{"formula": "the reaction H2O2* → 2 OH* on Ir(111) precovered with 2.5 Me-amd per nm²", "case": "1.61 nm² cell, Me-amd: N,N'-dimethylacetamidinate", "xc": "RPBE//rev-vdW-DF2", "remark": "any barrier to entering the layer is left out", "transition-state energy relative to the gas-phase reactant [eV]": -0.06}
{"formula": "reaction Cu(Me-amd)* → Cu* + Me-amd* on Al-terminated θ-CuAl2(001) precovered with 15.7 Al per nm²", "case": "1.46 nm² cell, Me-amd: N,N'-dimethylacetamidinate", "xc": "r²SCAN+rVV10//rev-vdW-DF2", "remark": "the same calculation in rev-vdW-DF2 missed its lab check on clean surfaces' barriers", "transition-state energy relative to the gas-phase reactant [eV]": -4.92}
{"formula": "adsorbed SiH4 → adsorbed SiH3 + adsorbed H on Co/Si-terminated CoSi(100) bearing 3.2 Me-amd ligands per nm²", "case": "1.56 nm² cell, Me-amd: N,N'-dimethylacetamidinate", "xc": "optB88-vdW//rev-vdW-DF2", "remark": "the same calculation in rev-vdW-DF2 missed its lab check on clean surfaces' barriers; the layer has a lower arrangement that the search missed", "transition-state energy relative to the gas-phase reactant [eV]": -0.47}
{"formula": "N2H4(ads) → NH2NH(ads) + H(ads) on Mo(110) at a N(CH3)2 precoverage of 4.5 nm⁻²", "case": "surface cell area 1.12 nm²", "xc": "RPBE//rev-vdW-DF2", "remark": "the layer rearranges into a higher form than its reference, and a lower one may exist; any barrier to entering the layer is left out", "transition-state energy relative to the gas-phase reactant [eV]": 1.10}
{"formula": "the reaction SiHCl3* → SiHCl2* + Cl* on Ru/Si-terminated CsCl-type RuSi(110) precovered with 16.5 Ru per nm²", "case": "0.97 nm² cell", "xc": "optB88-vdW//rev-vdW-DF2", "remark": "the same calculation in rev-vdW-DF2 missed its lab check on clean surfaces' barriers; the program warned about an electronic state; the saddle is mainly another motion than the bond's breaking; further bonds break past the saddle", "transition-state energy relative to the gas-phase reactant [eV]": -0.65}
{"formula": "dissociation of adsorbed WO2F2 into adsorbed WO2F and F on O-covered, Si-terminated tetragonal WSi2(112) (4.8 O nm⁻²)", "case": "supercell area of 1.24 nm²", "xc": "rev-vdW-DF2", "remark": "this method missed its lab check on clean surfaces' barriers; the barrier may be too high, as the path starts above the reactants' lowest state; the saddle has no imaginary mode on a rigid slab; the surface itself rearranges; any barrier to entering the layer is left out", "transition-state energy relative to the gas-phase reactant [eV]": -2.84}
{"formula": "dissociation of adsorbed SiH3Cl into adsorbed SiH3 and Cl on I-covered, Si-terminated tetragonal MoSi2(112) (5.6 I nm⁻²)", "case": "supercell area of 1.24 nm²", "xc": "RPBE//rev-vdW-DF2", "remark": "the barrier may be too high, as the path starts above the reactants' lowest state; the surface itself rearranges; the layer rearranges into a higher form than its reference, and a lower one may exist; the search may have missed a lower arrangement of the layer", "transition-state energy relative to the gas-phase reactant [eV]": 2.70}
{"formula": "reaction N2H4* → 2 NH2* on Rh(211) precovered with 1.7 (MeCp) per nm²", "case": "supercell area of 1.78 nm²", "xc": "optB88-vdW//rev-vdW-DF2", "remark": "the same calculation in rev-vdW-DF2 missed its lab check on clean surfaces' barriers; the layer has a lower arrangement that the search missed; any barrier to entering the layer is left out", "transition-state energy relative to the gas-phase reactant [eV]": -1.11}
{"formula": "reaction Ru(Me-amd)2(CO)2* → Ru(CH3NC(CH3)NCH2)(Me-amd)(CO)2* + H* on Ru(10-15) precovered with 11.8 H per nm²", "case": "1.69 nm² cell, Me-amd: N,N'-dimethylacetamidinate", "xc": "RPBE//rev-vdW-DF2", "remark": "any barrier to entering the layer is left out", "transition-state energy relative to the gas-phase reactant [eV]": 1.02}
{"formula": "reaction SiH3CH3* → SiH2CH3* + H* on Si-terminated C54-TiSi2(111) precovered with 3.9 (Cp) per nm²", "case": "supercell area of 1.82 nm²", "xc": "RPBE//rev-vdW-DF2", "remark": "the layer has a lower arrangement that the search missed", "transition-state energy relative to the gas-phase reactant [eV]": 1.97}
{"formula": "the reaction Al(CH3)2Cl* → Al(CH3)Cl* + CH3* on Al/Co-terminated CoAl(110) precovered with 6.6 CH3 per nm²", "case": "0.91 nm² cell", "xc": "optB88-vdW//rev-vdW-DF2", "remark": "the same calculation in rev-vdW-DF2 missed its lab check on clean surfaces' barriers; the barrier may be too high, as the path starts above the reactants' lowest state; the saddle has no imaginary mode on a rigid slab", "transition-state energy relative to the gas-phase reactant [eV]": 0.50, "transition-state energy relative to that on the clean surface, both referenced to the gas phase [eV]": 1.78}
{"formula": "Al(CH3)2Cl* → Al(CH3)Cl* + CH3* on the (110) face of IrAl, Al/Ir-terminated, with 9.8 F nm⁻² preadsorbed", "case": "supercell area of 1.02 nm²", "xc": "optB88-vdW//rev-vdW-DF2", "remark": "the same calculation in rev-vdW-DF2 missed its lab check on clean surfaces' barriers; the layer has a lower arrangement that the search missed; the barrier may be too high, as the path starts above the reactants' lowest state; the saddle has no imaginary mode on a rigid slab; the surface itself rearranges; the layer rearranges into a higher form than its reference, and a lower one may exist; the search may have missed a lower arrangement of the layer; may include a further rebuilding of the surface; an earlier saddle may be higher; further bonds break past the saddle", "transition-state energy relative to the gas-phase reactant [eV]": -1.96}
{"formula": "reaction AlH2(EtCp)* → AlH2* + (EtCp)* on Al-terminated Ni2Al3(10-11)", "xc": "optB88-vdW//rev-vdW-DF2", "remark": "the same calculation in rev-vdW-DF2 missed its lab check", "transition-state energy relative to the gas-phase reactant [eV]": -2.03}
{"formula": "splitting of surface-bound SiHCl3 into adsorbed SiHCl2 and one chlorine adatom on the silicon-terminated (10-12) face of NbSi2 precovered with 11.7 fluorine atoms per square nanometer", "case": "supercell area of 1.53 nm²", "xc": "r²SCAN+rVV10//rev-vdW-DF2", "remark": "the same calculation in rev-vdW-DF2 missed its lab check on clean surfaces' barriers; the layer has a lower arrangement that the search missed; the barrier may be too high, as the path starts above the reactants' lowest state; the surface itself rearranges; counts from the reactant's rearranged layer; the top may be too high, as its layer is in a higher form than the reactant's; may include a further rebuilding of the surface", "transition-state energy relative to the gas-phase reactant [eV]": 1.30}
{"formula": "splitting of surface-bound AlI3 into adsorbed AlI2 and one iodine adatom on the aluminum-terminated (110) face of Al3Ta precovered with 17.9 tantalum atoms per square nanometer", "case": "supercell area of 1.4 nm²", "xc": "RPBE//rev-vdW-DF2", "remark": "further bonds break past the saddle", "transition-state energy relative to the gas-phase reactant [eV]": -3.10, "transition-state energy relative to that on the clean surface, both referenced to the gas phase [eV]": -1.77}
{"formula": "the reaction H2O* → OH* + H* on Al/Rh-terminated RhAl(110) precovered with 3.0 AlCl per nm²", "case": "1.01 nm² cell", "xc": "rev-vdW-DF2", "remark": "this method missed its lab check on clean surfaces' barriers; the search may have missed a lower arrangement of the layer; any barrier to entering the layer is left out", "transition-state energy relative to the gas-phase reactant [eV]": -0.02}
{"formula": "reaction Ni(acac)2* → Ni(CH3C(O)CHC(CH2)O)(acac)* + H* on Ni/Si-terminated NiSi(111) precovered with 2.6 N(CH3)2 per nm²", "case": "1.54 nm² cell, acac: acetylacetonate", "xc": "RPBE//rev-vdW-DF2", "remark": "a lower path, on which other bonds change too, may exist; only an estimate, as no saddle converged", "transition-state energy relative to the gas-phase reactant [eV]": 3.99}
{"formula": "step HCl* → Cl* + H* on the Si-terminated TaSi2(10-12) surface with a Cl precoverage of 5.2 nm⁻²", "case": "supercell area of 1.53 nm²", "xc": "RPBE//rev-vdW-DF2", "remark": "any barrier to entering the layer is left out", "transition-state energy relative to the gas-phase reactant [eV]": 0.41}
{"formula": "reaction Ni(dmap)2* → Ni(dmap)* + dmap* on Al/Ni-terminated NiAl(110) precovered with 1.8 CH3CH(CH2)CH3 per nm²", "case": "1.64 nm² cell, dmap: 1-dimethylamino-2-propoxide", "xc": "rev-vdW-DF2", "remark": "this method missed its lab check on clean surfaces' barriers; the path may rise further; any barrier to entering the layer is left out; only an estimate, as no saddle converged; DFT didn't follow the whole path", "transition-state energy relative to the gas-phase reactant [eV]": -1.86}